Simulation summary

ZnGa2S2Te2 [P1] by DFT (r2SCAN) => shear modulus (Hill average) 25.84 GPa, Young's modulus (Hill average) 64.50 GPa, Poisson's ratio (Hill average) 0.248, longitudinal speed of sound in a polycrystal 3.992 km/s, transverse speed of sound in a polycrystal 2.312 km/s, elastic Debye temperature 258.8 K
Cd<sub>5</sub>Hg<sub>7</sub>S<sub>10</sub>Se<sub>2</sub> [Pm] by Stillinger-Weber (force field) => shear modulus (Hill average) 29.33 GPa, Young's modulus (Hill average) 76.15 GPa, highest zone-centre vibration of the computed cell 363.4 cm⁻¹, energy of mixing from Cd6S5Se and Hg6S5Se in the R3m structure 0.176 meV/atom, Poisson's ratio (Hill average) 0.298, longitudinal speed of sound in a polycrystal 3.919 km/s